DFT results

* ordered Mg₀.₇₅Hg₀.₂₅S₀.₅Se₀.₅ [Pmm2]: GGA-PBEsol cell volume per atom 24.9 Å³ per atom
* Fe₂Sr₂OS₂Cl₂ [I4/mmm], +2% uniaxial strain along [001]: r2SCAN meta-GGA (remark: without LO-TO splitting) highest-frequency Γ mode without LO–TO splitting 360 cm^-1
* GaInPdBa [R3m]: PET-MAD-S 1.6 (machine-learned potential) lowest optical phonon frequency at Γ (imaginary shown as negative) 72.38 cm^-1
* CaSc2Pt3 [P4/mmm]: PET-OMat-S (machine-learned potential) Voigt–Reuss–Hill shear modulus 33.41 GPa, E_VRH 89.89 GPa, c11 127.5 GPa, c12 85.06 GPa, c13 76.39 GPa, c33 141.8 GPa
* ordered Ta₂.₅Nb₀.₅C₂ [P4/m], at 3 GPa: DFT-LDA density of states within about 0.2 eV of the Fermi energy 0.421 states/eV per atom
* SrCaMgPBi [Cmc2₁]: HSE06 hybrid DFT E_form -1.03 eV/atom
* HfZr3O [Pm-3m]: r2SCAN meta-GGA E_form -1.21 eV/atom
* LuAlWO6 [P312]: r2SCAN meta-GGA (remark: without LO-TO splitting) highest-frequency Γ mode without LO–TO splitting 829 cm^-1
* Ca₄AsSe₂Cl [I4/mmm]: GGA-PBEsol (remark: doubtful) electron effective mass 0.39 mₑ
* zinc blende ZnO, -2.4% uniaxial strain along [001]: DFT-LDA ΔE vs. the undeformed cell 1.220 meV atom⁻¹, applied uniaxial stress (σ > 0 for tension) -1.192 GPa
* ordered Rb₀.₅K₀.₅Ba₀.₅Sr₀.₅Br₃ [R3]: GGA-PBEsol c33 17.20 GPa, c44 6.42 GPa, Poisson's ratio (Voigt–Reuss–Hill average) 0.363, polycrystalline longitudinal sound velocity 2.619 km s⁻¹, aggregate shear-wave velocity VS 1.215 km s⁻¹, Debye temperature ΘD from the average sound velocity 118.8 K
* ordered In₀.₂Al₀.₈Sb₀.₆As₀.₄ [I4̄m2]: MS1 E_form -0.30 eV/atom
* chalcopyrite ZnSiP2 [I-42d]: r²SCAN50 calculated band gap 4.09 eV; vs measured: band gap 2.13 eV (77 K, pseudodirect, possibly indirect or defect-related; E perpendicular to c, absorption)
* Sc4S [R-3m], at 1 GPa: r2SCAN meta-GGA (remark: without LO-TO splitting) highest-frequency Γ mode without LO–TO splitting 348 cm^-1
* Sc₂NS [R3̄m]: GGA-PBEsol density of states within about 0.2 eV of the Fermi energy 0.338 states/eV per atom, mean Fermi speed 5.274 10⁵ m/s, Voigt–Reuss–Hill shear modulus 106.0 GPa, E_VRH 257.3 GPa, c11 286.8 GPa, c12 78.18 GPa
* KLiZnO2 [P3m1]: GGA-PBEsol (remark: without LO-TO splitting) highest-frequency Γ mode without LO–TO splitting 552 cm^-1
* MnPbF₆ [R3̄]: GGA-PBEsol cell volume per atom 15.3 Å³ per atom
* Pt₇PdZr [Fmm2]: EAM (force field) aggregate shear-wave velocity VS 1.330 km s⁻¹, Debye temperature ΘD from the average sound velocity 178.8 K
* La2PdZnAs2O2 [P-4m2], +2.4% biaxial strain in the (110) plane: MACE-MPA-0 (machine-learned potential) (remark: without LO-TO splitting) highest-frequency Γ mode without LO–TO splitting 414 cm^-1
* TiBaAs₂O₈ [P3̄]: DD-r²SCANH+SOC calculated lowest direct bandgap 6.263 eV
* Sr₃P₂ [C2/m]: GGA-PBEsol calculated band gap 1.49 eV
* Pb4MgTeSe4 [I4/m]: TM (remark: doubtful: it includes the strain energy of another functional's geometry) E_form -0.62 eV/atom
* TaScO₄ [C2/c], -2.4% biaxial strain in the (001) plane: HSE06 hybrid DFT maximum distance from Sc to its first-shell neighbors 2.344 Å, ε⊥ (normal to the (001) plane) 2.301 %
* Ga2CS [P-4m2]: DFT-LDA electron effective mass 0.27 mₑ
* B₃AlPSb₃ [R3m]: GGA-PBEsol density of states within about 0.2 eV of the Fermi energy 0.252 states/eV per atom
* ordered CaS₀.₅Se₀.₅ [P4/mmm], -1.5% biaxial strain in the (001) plane: PBEsol on HSE06 bands+SOC 300 K electron mobility averaged over x, y and z 73.65 cm²/(V s), 300 K electron mobility averaged within the strain plane 74.95 cm²/(V s), μn (300 K, normal to strain plane) 71.06 cm²/(V s), hole mobility at 300 K averaged over x, y and z 42.17 cm²/(V s), average hole drift mobility in the plane of strain at 300 K 48.55 cm²/(V s), p-type carrier mobility at 300 K, perpendicular to the plane of applied strain 29.41 cm²/(V s)
* GaBP2 [P-4m2]: evGW0@r²SCAN calculated lowest direct bandgap 1.652 eV
* Ag₇Pd [Fm3̄m]: r2SCAN meta-GGA E_form -0.04 eV/atom
* PtZr₃Se₈ [P3̄m1], at 3 GPa: r²SCAN+D3(BJ) lowest optical phonon frequency at Γ (imaginary shown as negative) 25.09 cm^-1
* Hf2CO [I41/amd]: GGA-PBEsol c33 412.6 GPa, c44 102.1 GPa, Poisson's ratio (Voigt–Reuss–Hill average) 0.247, polycrystalline longitudinal sound velocity 5.596 km s⁻¹, aggregate shear-wave velocity VS 3.244 km s⁻¹, Debye temperature ΘD from the average sound velocity 469.0 K
* Cd₂SrBa₂ [P3̄m1]: AM05 density of states within about 0.2 eV of the Fermi energy 1.214 states/eV per atom
* ordered YZn₂Al₀.₅Ga₁.₅ [C222]: MACE-MPA-0 (machine-learned potential) cell volume per atom 18.5 Å³ per atom